Formula; Symmetry; Method; Result
Li₅Ni₃O₈; P2/m; DFT-r2SCAN; "density 4.47 g/cm³; energy above competing phases 44 meV/atom; cohesive energy 4.38 eV/atom; states at Fermi level 0.03 per eV per atom"
Hf₃Zr₂N₆; C2/m; DFT-r2SCAN; "density 9.62 g/cm³; energy above competing phases 34 meV/atom; cohesive energy 7.25 eV/atom; states at Fermi level 0.23 per eV per atom"
cubic barium hafnium sulfide; -; r2SCAN+rVV10; "density 5.55 g/cm³; energy above competing phases 29 meV/atom; cohesive energy 5.76 eV/atom"
Na2CdSe2; P21/m; r2SCAN+rVV10; "density 4.17 g/cm³; energy above competing phases 15 meV/atom; cohesive energy 2.86 eV/atom"
SrY₂Sc₂O₇; I4/mmm; DFT-r2SCAN; "density 4.79 g/cm³; energy above competing phases 116 meV/atom; cohesive energy 6.79 eV/atom"
(C₂H₆SBr)₂(TeBr₆); P2₁/c; r2SCAN+D4; "density 2.85 g/cm³; energy above competing phases 20 meV/atom"
UPt₂GaSi; P4/nmm; DFT-r2SCAN; "density 13.40 g/cm³; energy above competing phases -10 meV/atom; cohesive energy 5.77 eV/atom; states at Fermi level 0.85 per eV per atom"
Ca₂CO₄; Fddd; r2SCAN+rVV10; "density 3.26 g/cm³; energy above competing phases 187 meV/atom; cohesive energy 5.89 eV/atom"